DFT results

When the reaction SiH2Cl2(g) + H* → SiH2Cl* + HCl(g) (exchange with a surface group; the two bonds swap partners) at a surface Ge atom on Ge(110)-H surface (cell cross-section 1.36 nm² parallel to the surface) is calculated with r²SCAN+rVV10, the Si-Ge distance at the transition state (a bond that the reaction forms) is 2.73 Å, the Cl-H distance at the transition state (a bond that the reaction forms) is 1.80 Å, the Si-Cl distance at the transition state (a bond that the reaction breaks) is 2.73 Å, the Ge-H distance at the transition state (a bond that the reaction breaks) is 1.88 Å and the lower bound on the transition state's imaginary frequency is 716 cm-1.
We ran r²SCAN+rVV10 on the reaction SiH3CH3(g) → SiH2CH3* + H* (dissociative adsorption) at the two atoms of one dimer (bare Ge and bare Ge) on clean Si0.5Ge0.5(001)-2×1, strained to the lattice of Si (−2.0%) (2.36 nm² cell) (remark: one random arrangement of the alloy) and found that its Si-Ge distance at the transition state (a bond that the reaction forms) is 3.05 Å, its H-Ge distance at the transition state (a bond that the reaction forms) is 1.59 Å, its Si-H distance at the transition state (a bond that the reaction breaks) is 2.09 Å and its lower bound on the transition state's imaginary frequency is 195 cm-1.